crystal  symmetry  case  functional  remark  result
S7Sb2  P-1  biaxially strained by -2% in the (001) plane  rev-vdW-DF2  -  E_strain 2.813 meV atom⁻¹; average in-plane stress (tensile positive) -0.843 GPa
BaISbSr  R3m  -  r²SCAN  -  ΔEf -1.69 eV/atom
Zr2ScNi3  Immm  -  GGA-PBEsol  -  ΔEf -0.43 eV/atom
Hf2O6SnSr  R3  -  r²SCAN  -  cell volume per atom 15.7 Å^3/atom
titanium triselenide (TiSe3)  Cmcm  -  r²SCAN  -  near-Fermi-level density of states (DOS, window half-width ≈ 0.2 eV) 0.069 states/eV per atom
NbCr3Al2C2  P3m1  -1% biaxial strain in the (0001) plane  HISS  doubtful: the average over energy may be far from the value at the Fermi level itself, and can even change the other way  near-Fermi-level density of states (DOS, window half-width ≈ 0.2 eV) 0.253 states/eV per atom
O8Si2SnZr  I-4  biaxially strained by +3% in the (001) plane  GGA-PBEsol  -  median photon energy of the optical transitions 8.689 eV; E_strain 22.78 meV atom⁻¹; average in-plane stress (tensile positive) 12.13 GPa
GaMg2Pd2  Immm  -  r²SCAN  -  near-Fermi-level density of states (DOS, window half-width ≈ 0.2 eV) 0.342 states/eV per atom
As5GaIn5N  Cm  under 4 GPa pressure  DFT-LDA  -  near-Fermi-level density of states (DOS, window half-width ≈ 0.4 eV) 0.112 states/eV per atom
La4P2SSb  P2/m  -  GGA-PBEsol  -  cell volume per atom 27.9 Å^3/atom
TaSe2  Fmm2  +1% biaxial strain in the (010) plane  optB86b-vdW  -  near-Fermi-level density of states (DOS, window half-width ≈ 0.2 eV) 0.837 states/eV per atom; avg. Fermi velocity vF 2.579 10⁵ m/s
α-oxygen (O)  -  uniaxial [010] strain of +1%  HSE06+D3  -  calculated band gap 4.31 eV
TaNbCo3Al3  P4mm  -1% biaxial strain in the (001) plane  r²SCAN  -  cell volume per atom 13.6 Å^3/atom
ordered ScSe0.25S0.75  Cmmm  -  M11-L  -  near-Fermi-level density of states (DOS, window half-width ≈ 0.2 eV) 0.589 states/eV per atom
CaAuAs  P-6m2  -  r²SCAN  -  ΔEf -0.96 eV/atom
BiInMn2Pd4  R-3m  -  PBEsol+DMFT  -  long-time d-shell moment in the paramagnet (maximum over sites) 4.031 Bohr magnetons; largest unscreened (instantaneous) d-shell local moment 4.102 Bohr magnetons